HSE06+D3 run on ZrMoWO8 (P3m1) (remark: doubtful: the cell and its end members may not have kept one structure) finished: mixing energy relative to ZrMo2O8 and ZrW2O8 in the P-3m1 structure = -1.528 meV per atom